Calculations on HgAsP (space group Pna21) (temperature: 600, bands: hse06, carriers: holes, doping: 19) with phonons at Γ and the response to a field (r²SCAN+rVV10) yield a static dielectric constant ε$_s$ (AMSET input) of 17.9 and a ħω_po of 9 meV.

Calculations on W$_5$O$_{14}$ (space group No. 65) with r²SCAN yield a spectral width of the transparent region above the lowest plasmon frequency of 1.20 eV, a spectral bandwidth of optical hyperbolicity of 0.25 eV, a chroma of 29, a CIE L* of 25, a CIELAB red–green component of 11 and a yellowness (b*) of -27.

Calculations on CdCuO$_2$ (space group No. 123) with r²SCAN+U yield a modulus of rigidity (G) of 47 GPa and a modulus of elasticity of 128 GPa.

Calculations on AlZn$_2$PSe$_2$ (space group No. 36) with r²SCAN+rVV10 yield an incompressibility of 73 GPa.

With GGA-PBEsol, we obtain for ZnNiYSi$_2$ (space group No. 119) a magnetization M of 0.0 Bohr magnetons per atom.

Calculations on PtPd$_2$NaO$_6$ (space group No. 65) with r²SCAN yield a calculated band gap of 0.0 eV.

With r²SCAN+rVV10, we obtain for GeSb$_3$O$_6$ (space group No. 4) a crystallographic density D$_x$ of 5.54 g/cm3 and an E$_{coh}$ per atom of 4.39 eV/atom.

With Boltzmann equation in PET-MAD, on a structure that the potential relaxed and DFT didn't, we obtain for ScAuS$_2$ (space group No. 166) (temperature: 300, grain: 20) a wave-like tunneling fraction of κ$_L$ at 300 K from the Boltzmann transport equation with a machine learning potential of 1.06 %, a four-phonon scattering fraction for heat-carrying phonons at 300 K (BTE, MLIP) of 14.1 %, a MFP below which phonons contribute 50% of κ$_{lat}$ at 300 K (ML potential, BTE) of 35.3 nm, an a-axis lattice thermal conductivity at 300 K (BTE, machine-learned potential) of 7.90 W/mK, a lattice thermal conductivity κ$_b$ at 300 K from BTE calculations with an ML potential of 7.90 W/mK and a κ$_{ph}$ ∥ c (300 K, BTE, ML potential) of 10.06 W/mK.

With DD-r²SCANH, we obtain for AlMgLiF$_6$ (space group No. 149) an E$_g$^dir − E$_g$ (DD-r2SCANH) of 0.00 eV.

Calculations on LaOSe(112) (space group No. 142) with r²SCAN yield a surface energy per unit area of 0.7 J/m².

Calculations on AlGaSb$_2$ (space group No. 156) with Boltzmann equation in r²SCAN+rVV10 yield a ratio of largest to smallest principal lattice thermal conductivity at 300 K from the phonon Boltzmann equation at the r²SCAN level of 1.37, a minimum over directions of the lattice thermal conductivity κ$_l$ at 300 K from r2SCAN Boltzmann transport of 21.75 W/mK, an average phonon linewidth-to-frequency ratio at 300 K from the Boltzmann transport equation with r2SCAN of 0.36 % and a mean phonon thermal conductivity κ$_{ph}$ at 300 K calculated using r2SCAN with van der Waals corrections of 27.2 W/mK.

With HSE06 fit to orders, we obtain for MnNiBiTlO$_6$ (space group No. 7) (transition: Curie) a MFA Curie temperature from a fit to magnetic orderings calculated with HSE06 of 197 K, a θ$_{CW}$ (HSE06, fit to magnetic configurations) of 183 K, a HSE06 spin-wave bandwidth from exchange constants fitted to magnetic orderings of 90 meV and a magnon stiffness by total-energy mapping with HSE06 of 93 meV Å².

Calculations on CuAu-type silver indium disulfide (temperature: 600, bands: hse06, carriers: holes, doping: 19) with perturbation theory (r²SCAN) yield an ε$_∞$ used in AMSET of 6.7.

With strained cells' stresses (r²SCAN+rVV10), we obtain for PtBa$_2$Te (space group No. 225) (temperature: 600, bands: hse06, carriers: electrons, doping: 19) a longitudinal elastic modulus (AMSET input) of 62 GPa.

With r²SCAN, we obtain for Hg$_7$Na$_2$ (space group No. 166) (non-spin-polarized) a modulus of rigidity (G) of 6.2 GPa and a modulus of elasticity of 17.2 GPa.

With r²SCAN, we obtain for PbZnCs$_2$ (space group No. 63) a magnetization M of 0.0 Bohr magnetons per atom.